Simulation summary

Q: What does DFT (r2SCAN) give for near-interface C_O after H addition in a stack of amorphous Al2O3 on (001)-oriented bixbyite In2O3 (in bixbyite In2O3, 2.5 Å from interface 1) (remark: one site in one model; the passivant doesn't stay bonded at the defect; its depth differs with its charge; this method missed its lab check)?
A: The relaxed O-H bond length, charge +7 is 0.980 Å, the harmonic O-H bond-stretching frequency, q = +7 is 3410 1/cm, the anharmonic oxygen-hydrogen stretching wavenumber, charge +7 is 3135 1/cm, the harmonic O-D stretch wavenumber at charge state +7 is 2482 1/cm and the anharmonic O-D stretching frequency, charge state +7 is 2337 1/cm.

Q: What does DFT (r2SCAN) give for a Si dangling bond (backed by two Si and one Ge) with added OH near the interface of HfO2/SiO2 on Si0.5Ge0.5(001) strained to Si (0.6 Å into the Si0.5Ge0.5 from interface 1, its upper (001) face against SiO2) (remark: one site in one model; its depth differs with its charge; this method missed its lab check)?
A: The relaxed O-H bond length, charge 0 is 0.962 Å, the harmonic O-H bond-stretching frequency, q = 0 is 3805 1/cm, the anharmonic oxygen-hydrogen stretching wavenumber, charge 0 is 3630 1/cm, the harmonic O-D stretch wavenumber at charge state 0 is 2770 1/cm and the anharmonic O-D stretching frequency, charge state 0 is 2677 1/cm.

Q: What does DFT (r2SCAN) give for defect complex of C_O and H near the interface of amorphous SiO2 on amorphous InGaZnO4 (1.7 Å from interface 1 on the amorphous InGaZnO4 side) (remark: one site in one model; the passivant doesn't stay bonded at the defect; its depth differs with its charge; this method missed its lab check)?
A: The relaxed O-H bond length, charge +7 is 0.969 Å, the harmonic O-H bond-stretching frequency, q = +7 is 3694 1/cm, the anharmonic oxygen-hydrogen stretching wavenumber, charge +7 is 3512 1/cm, the harmonic O-D stretch wavenumber at charge state +7 is 2689 1/cm and the anharmonic O-D stretching frequency, charge state +7 is 2592 1/cm.

Q: What does DFT (r2SCAN) give for an As vacancy with added H near the interface of Al2O3 on Ga-terminated GaAs(001) (1.7 Å into the GaAs from interface 1, the upper cation-terminated (001) face of GaAs against Al2O3) (remark: one site in one model; the passivant doesn't stay bonded at the defect; its depth differs with its charge; this method missed its lab check)?
A: The relaxed O-H bond length, charge 0 is 1.010 Å, the harmonic O-H bond-stretching frequency, q = 0 is 2839 1/cm, the harmonic O-D stretch wavenumber at charge state 0 is 2067 1/cm and the anharmonic O-D stretching frequency, charge state 0 is 1806 1/cm.

Q: What does DFT (r2SCAN) give for a Si vacancy with added H near the interface of HfO2 on Si(001) (3.1 Å into the Si from interface 1, the upper (001) face of Si against HfO2) (remark: one site in one model; the passivant doesn't stay bonded at the defect; its rebonding leaves an atom further out short of a bond; its depth differs with its charge; this method missed its lab check)?
A: The relaxed O-H bond length, charge +3 is 0.966 Å, the harmonic O-H bond-stretching frequency, q = +3 is 3726 1/cm, the anharmonic oxygen-hydrogen stretching wavenumber, charge +3 is 3540 1/cm, the harmonic O-D stretch wavenumber at charge state +3 is 2712 1/cm and the anharmonic O-D stretching frequency, charge state +3 is 2613 1/cm.

Task: estimate the DFT (r2SCAN) result for N on O's site with added H near the interface of amorphous Al2O3 on amorphous In3GaZn2O8 (0.1 Å into the amorphous In3GaZn2O8 from interface 1) (remark: one site in one model; the passivant doesn't stay bonded at the defect; its depth differs with its charge; this method missed its lab check).
Answer: relaxed O-H bond length, charge +5 0.981 Å, harmonic O-H bond-stretching frequency, q = +5 3419 1/cm, anharmonic oxygen-hydrogen stretching wavenumber, charge +5 3137 1/cm, harmonic O-D stretch wavenumber at charge state +5 2489 1/cm and anharmonic O-D stretching frequency, charge state +5 2342 1/cm